Al₇Ti₃ (001) surface (#12); PET-MAD; ΔE_ads of undissociated N₂ (relaxed and computed with an ML potential) -0.65 eV
Co₅EuP₃ (001) surface (#63); PET-MAD; ΔE_ads of undissociated N₂ (relaxed and computed with an ML potential) -1.07 eV
Li2Y3CoC3 (P42/mmc), (001) surface; PET-MAD; ΔE_ads of undissociated N₂ (relaxed and computed with an ML potential) -1.00 eV
Al₇Co₈ (123) surface (#83); PET-MAD; ΔE_ads of undissociated N₂ (relaxed and computed with an ML potential) -0.56 eV